Computed values

Formula & Symmetry & System & Functional & Remark & Work function [eV] \\
\hline
TaWS₃Se & - & neutral missing S atom (v_S) (site 1 of 3) in a sheet, 36-atom cell & HSE06 & - & 5.8 \\
RuRh₄Al₅ & P4/mmm & (101) surface plane, 5.8 Å film & HSE06 & - & 3.8 \\
WRu₃Al₂ & P4/mmm & (110) surface plane, 8.5 Å film & r2SCAN+SOC & - & 4.9 \\
Pd3AuBi2Sb6 & R-3 & (0001) surface, 7.4 Å film & r2SCAN+SOC & - & 4.0 \\
TaS₅ & P2₁/m & two-dimensional structure, 1 layer & r2SCAN+D3(BJ) & doubtful & 4.9 \\
Cu₄MnTe₄ & I4̄2m & (001) surface plane, 11.8 Å film & BEEF-vdW & - & 4.8 \\
TiW₂NbO₈ & Cmm2 & (010) surface plane, 10.3 Å film & r²SCAN & - & 4.1 \\
IrAl3 & Pnma & (100) surface, 10.6 Å film & r²SCAN & doubtful & 4.7 \\
Zr₃Ti₃SiAs₂ & P6̄2m & (101̄0) surface plane, 12.0 Å film & LDA & - & 3.8 \\
Ti₂TaNi₂Al₅ & P4/mbm & (100) surface plane, 12.9 Å film & PBEsol & - & 4.1 \\
Fe₆Co & - & (112̄0)-oriented slab, about 10 Å thick ({321} on the underlying cubic axes), with Mn for the outermost Fe & r²SCAN & - & 4.2 \\
TiNb & P4/mmm & (110) surface, 9.7 Å film & HSE06 & - & 4.8 \\